Calculated properties

| Formula | Case | Method | Remark | Initial-state Zn 1s binding-energy shift (relative to its element's mean in the defect-free film) [eV] | Initial-state Zn 1s binding-energy shift (relative to the same atom without the defect) [eV] |
|---|---|---|---|---|---|
| amorphous InGaZnO4 | Zn atom (bonded to 5 O; to 6 O without the defect; 2.58 Å from the defect) at an O vacancy (charge 0; the missing O was bonded to 1 In, 1 Ga and 2 Zn; nearest metals Ga at 1.5 Å, Zn at 1.7 Å, In at 2.3 Å, Zn at 2.6 Å and Zn at 3.3 Å) | DFT (r2SCAN) | not checked against measurements; a learned potential made the glass; with the core hole its sign may differ | -0.15 | -0.03 |